{"formula": "non-crystalline In-Zn oxide of metal composition In:Zn = 5:1", "case": "In atom (with a share of the trapped electrons; neighbours O at 2.10, 2.13 and 2.21 Å; nearest metal Zn at 3.01 Å; 2.43 Å from the defect) at interstitial H (charge -1; as a hydroxyl; nearest metals In at 2.4 Å, In at 2.7 Å, In at 2.8 Å, In at 2.8 Å and Zn at 3.2 Å)", "xc": "DFT (r2SCAN)", "remark": "a learned potential made the glass; it may ionize in a larger cell; metals trap two of the electrons, and in HSE06 such forms are almost never as stable as charge +1; includes a lasting rearrangement of the glass", "change in s-orbital occupation in the atomic sphere relative to the same atom in the defect-free structure": 0.23}
{"formula": "non-crystalline In-Ga oxide of metal composition In:Ga = 1:2", "case": "In atom (with a share of the trapped electrons; neighbours O at 2.11, 2.32, 2.35, 2.39 and 2.44 Å; nearest metal In at 2.86 Å; 2.84 Å from the defect) at interstitial H (charge -1; as a hydroxyl; nearest metals Ga at 2.5 Å, Ga at 2.5 Å, Ga at 2.5 Å, Ga at 2.6 Å and In at 2.8 Å)", "xc": "DFT (r2SCAN)", "remark": "a learned potential made the glass; metals trap two of the electrons, and in HSE06 such forms are almost never as stable as charge +1; includes a lasting rearrangement of the glass", "change in s-orbital occupation in the atomic sphere relative to the same atom in the defect-free structure": 0.11}
{"formula": "a-In–Ga–Zn–O with cation ratio In:Ga:Zn = 2:1:3", "case": "Zn atom (with a share of the trapped electrons; neighbours O at 1.93, 2.00 and 2.01 Å; nearest metal In at 2.52 Å; 1.86 Å from the defect) at an O vacancy (charge 0; the missing O was bonded to 3 In and 1 Zn; nearest metals In at 1.7 Å, Zn at 1.9 Å, In at 2.5 Å, In at 2.6 Å and In at 3.2 Å)", "xc": "DFT (r2SCAN)", "remark": "a learned potential made the glass; includes a lasting rearrangement of the glass", "change in s-orbital occupation in the atomic sphere relative to the same atom in the defect-free structure": 0.08}
{"formula": "a-In–Ga–Zn–O with cation ratio In:Ga:Zn = 1:3:2", "case": "Ga atom (with a share of the trapped electrons; neighbours O at 1.84, 1.95 and 2.05 Å; nearest metal Zn at 2.45 Å; 1.38 Å from the defect) at an O vacancy (charge 0; the missing O was bonded to 1 Ga and 3 Zn; nearest metals Zn at 1.2 Å, Ga at 1.4 Å, Zn at 3.0 Å, Zn at 3.2 Å and Ga at 3.2 Å)", "xc": "DFT (r2SCAN)", "remark": "a learned potential made the glass; includes a lasting rearrangement of the glass", "change in s-orbital occupation in the atomic sphere relative to the same atom in the defect-free structure": 0.14}
{"formula": "non-crystalline In-Ga oxide of metal composition In:Ga = 1:1", "case": "In atom (with a share of the trapped electrons; neighbours O at 2.13 and 2.21 Å; nearest metal Ga at 3.15 Å; 2.82 Å from the defect) at interstitial H (charge -1; as a hydroxyl; nearest metals Ga at 2.4 Å, In at 2.7 Å, In at 2.8 Å, Ga at 3.0 Å and Ga at 3.1 Å)", "xc": "DFT (r2SCAN)", "remark": "a learned potential made the glass; it may ionize in a larger cell; metals trap two of the electrons, and in HSE06 such forms are almost never as stable as charge +1", "change in s-orbital occupation in the atomic sphere relative to the same atom in the defect-free structure": 0.35}
{"formula": "amorphous In-Zn oxide (In:Zn = 1:5)", "case": "Zn atom (with a share of the trapped electrons; neighbours O at 1.96, 1.96 and 2.13 Å; nearest metal In at 2.61 Å; 4.0 Å from the defect) at interstitial H (charge -1; as a hydroxyl; nearest metals Zn at 2.3 Å, Zn at 2.3 Å, Zn at 2.5 Å, Zn at 2.5 Å and In at 2.6 Å)", "xc": "DFT (r2SCAN)", "remark": "a learned potential made the glass; it may ionize in a larger cell; metals trap two of the electrons, and in HSE06 such forms are almost never as stable as charge +1", "change in s-orbital occupation in the atomic sphere relative to the same atom in the defect-free structure": 0.07}
{"formula": "non-crystalline In-Ga oxide of metal composition In:Ga = 1:5", "case": "Ga atom (with a share of the trapped electrons; neighbours O at 1.84, 1.86 and 1.92 Å; nearest metal Ga at 2.42 Å; 2.21 Å from the defect) at an O vacancy (charge 0; the missing O was bonded to 3 Ga; nearest metals Ga at 1.7 Å, Ga at 2.2 Å, Ga at 2.2 Å, Ga at 3.4 Å and Ga at 3.5 Å)", "xc": "DFT (r2SCAN)", "remark": "a learned potential made the glass; includes a lasting rearrangement of the glass", "change in s-orbital occupation in the atomic sphere relative to the same atom in the defect-free structure": 0.16}
{"formula": "non-crystalline In-Zn oxide of metal composition In:Zn = 1:2", "case": "In atom (with a share of the trapped electrons; neighbours O at 2.21, 2.24, 2.31 and 2.33 Å; nearest metal In at 3.16 Å; 3.2 Å from the defect) at interstitial H (charge -1; as a hydroxyl; nearest metals Zn at 2.2 Å, Zn at 2.4 Å, Zn at 2.5 Å, Zn at 2.5 Å and Zn at 2.6 Å)", "xc": "DFT (r2SCAN)", "remark": "a learned potential made the glass; it may ionize in a larger cell; metals trap two of the electrons, and in HSE06 such forms are almost never as stable as charge +1; includes a lasting rearrangement of the glass", "change in s-orbital occupation in the atomic sphere relative to the same atom in the defect-free structure": 0.20}
{"formula": "amorphous In-Ga-Zn oxide (In:Ga:Zn = 2:3:1)", "case": "Zn atom (with a share of the trapped electrons; neighbours O at 2.04, 2.05 and 2.29 Å; nearest metal Ga at 2.54 Å; 1.56 Å from the defect) at an O vacancy with one H 2.5 Å away (charge -1; as H on metal; the missing O was bonded to 2 Ga and 1 Zn; the metals nearest to the vacant site are Ga at 1.4 Å, Zn at 1.6 Å, Ga at 2.9 Å, Ga at 3.4 Å and Zn at 3.4 Å)", "xc": "DFT (r2SCAN)", "remark": "a learned potential made the glass; metals trap two of the electrons, and in HSE06 such forms are almost never as stable as charge +1", "change in s-orbital occupation in the atomic sphere relative to the same atom in the defect-free structure": 0.09}
{"formula": "non-crystalline In-Zn oxide of metal composition In:Zn = 1:3", "case": "In atom (with a share of the trapped electrons; neighbours O at 2.09, 2.14, 2.15 and 2.23 Å; nearest metal Zn at 2.81 Å; 1.99 Å from the defect) at an O vacancy with one H 2.1 Å away (charge -1; as H on metal; the missing O was bonded to 2 In and 2 Zn; the metals nearest to the vacant site are Zn at 1.7 Å, In at 2.0 Å, Zn at 2.3 Å, In at 2.6 Å and Zn at 2.6 Å)", "xc": "DFT (r2SCAN)", "remark": "a learned potential made the glass; it may ionize in a larger cell; metals trap two of the electrons, and in HSE06 such forms are almost never as stable as charge +1", "change in s-orbital occupation in the atomic sphere relative to the same atom in the defect-free structure": 0.07}
{"formula": "non-crystalline Ga-Zn oxide of metal composition Ga:Zn = 1:2", "case": "Zn atom (with a share of the trapped electrons; neighbours O at 2.00, 2.13 and 2.19 Å; nearest metal Ga at 2.70 Å; 1.56 Å from the defect) at an O vacancy (charge 0; the missing O was bonded to 1 Ga and 2 Zn; nearest metals Zn at 1.6 Å, Zn at 1.6 Å, Ga at 1.6 Å, Zn at 3.3 Å and Zn at 3.4 Å)", "xc": "DFT (r2SCAN)", "remark": "a learned potential made the glass", "change in s-orbital occupation in the atomic sphere relative to the same atom in the defect-free structure": 0.07}